formula	space group	system	method	result
BaRhIn2	Cmcm	(001) facet, t_film = 8.0 Å	DFT-r2SCAN	electron work function 3.63 eV
Zr4AuSnC2	P-6m2	palladium-for-gold substitution, substituted fraction x = 1/4	PET-OMat-S (machine-learned potential)	ΔE_sub 0.11 eV